Simulation summary

Calculations on gaseous Ni(vtms)(CO)3⁻ (doublet, rearranged, anion of: tricarbonyl(vinyltrimethylsilane)nickel) with ωB97X-D3(BJ) yield a stockholder (Hirshfeld) charge on Ni of -0.10 e and a spin population (Hirshfeld) of the nickel atom of 0.03.